DFT results

According to the study of adsorption in HSE06 (starting from r2SCAN's structures), the (010) surface plane of NaNd(SO4)2 (P-1, no. 2) has an adsorption energy of H2O by HSE06 of -0.88 eV, an adsorption energy of NH3 by HSE06 of -0.97 eV and an adsorption energy of H2O less that of NH3 by HSE06 of 0.08 eV.
According to the study of adsorption in HSE06 (starting from r2SCAN's structures), the (0001) surface of hexagonal Gd2O3 (P-3m1) has an adsorption energy of H2O by HSE06 of -0.51 eV, an adsorption energy of NH3 by HSE06 of -0.55 eV and an adsorption energy of H2O less that of NH3 by HSE06 of 0.04 eV.
According to the study of adsorption in HSE06 (starting from r2SCAN's structures), the (100) surface plane of Ru4ZnP2 (ruthenium zinc phosphide) (Pnma, no. 62) (slab: large) has an adsorption energy of H2O by HSE06 of -0.20 eV, an adsorption energy of NH3 by HSE06 of -1.05 eV and an adsorption energy of H2O less that of NH3 by HSE06 of 0.853 eV.
At the the study of adsorption in HSE06 (starting from r2SCAN's structures) level, the (10-10) surface plane of hexagonal FeInO3 shows an adsorption energy of H2O by HSE06 of -0.68 eV, an adsorption energy of NH3 by HSE06 of -1.12 eV and an adsorption energy of H2O less that of NH3 by HSE06 of 0.44 eV.
According to the study of adsorption in HSE06 (starting from r2SCAN's structures), the (100) surface plane of RbCu2Sb2 (rubidium copper antimonide) (C2/m, no. 12) (slab: large) has an adsorption energy of H2O by HSE06 of -0.51 eV, an adsorption energy of NH3 by HSE06 of -0.36 eV and an adsorption energy of H2O less that of NH3 by HSE06 of -0.146 eV.
According to the study of adsorption in HSE06 (starting from r2SCAN's structures), the (0001) surface plane of MnTiO3-I has an adsorption energy of H2O by HSE06 of -0.72 eV, an adsorption energy of NH3 by HSE06 of -0.75 eV and an adsorption energy of H2O less that of NH3 by HSE06 of 0.02 eV.
According to the study of adsorption in HSE06 (starting from r2SCAN's structures), the (101) surface plane of Sr2NiWO6 (strontium nickel tungsten oxide) (I4/m, no. 87) has an adsorption energy of H2O by HSE06 of -0.74 eV, an adsorption energy of NH3 by HSE06 of -0.73 eV and an adsorption energy of H2O less that of NH3 by HSE06 of -0.01 eV.
At the the study of adsorption in HSE06 (starting from r2SCAN's structures) level, the (01-12) surface plane of delafossite CuRhO2 shows an adsorption energy of H2O by HSE06 of -1.03 eV, an adsorption energy of NH3 by HSE06 of -1.46 eV and an adsorption energy of H2O less that of NH3 by HSE06 of 0.43 eV.
At the the study of adsorption in HSE06 (starting from r2SCAN's structures) level, the (0001) surface of LiTaO2 (P63/mmc) (slab: large) shows an adsorption energy of H2O by HSE06 of -0.80 eV, an adsorption energy of NH3 by HSE06 of -0.62 eV and an adsorption energy of H2O less that of NH3 by HSE06 of -0.17 eV.
According to the study of adsorption in HSE06 (starting from r2SCAN's structures), the (001) surface plane of ZrGeO4 (I41/a, no. 88) (slab: large) has an adsorption energy of H2O by HSE06 of -0.82 eV, an adsorption energy of NH3 by HSE06 of -0.90 eV and an adsorption energy of H2O less that of NH3 by HSE06 of 0.08 eV.